| compound | symmetry | functional | DMFT absorption onset (α = 5 μm⁻¹) in the insulating state [eV] | solar absorptance α_s of the 200 nm insulating film (DMFT) [%] | DMFT absorption coefficient at 633 nm [per μm] | R(633 nm) from DMFT [%] |
|---|---|---|---|---|---|---|
| double perovskite LiNd₂OsO₆ | - | r2SCAN+DMFT at 600 K with no U on the anions | 0.9 | 34 | 0.3 | 15 |
| tetragonal Ba₂MnO₄ | I4/mmm, no. 139 | r2SCAN+DMFT at 600 K with no U on the anions | 1.8 | 47 | 6.4 | 21 |